Computed values

transition-state theory on RPBE with r²SCAN+rVV10's prefactor run on a single Ni adatom on Cu(100) (remark: the same calculation in r2SCAN+rVV10 missed its lab check on barriers; the prefactor is assumed, and may be tenfold off) finished: site-exchange rate per path with a top-layer atom, 25 °C = 17 s⁻¹, site-exchange rate per path with a top-layer atom, 100 °C = 3300 s⁻¹, site-exchange rate per path with a top-layer atom, 250 °C = 1.3e+06 s⁻¹, site-exchange rate per path with a top-layer atom, 400 °C = 3.5e+07 s⁻¹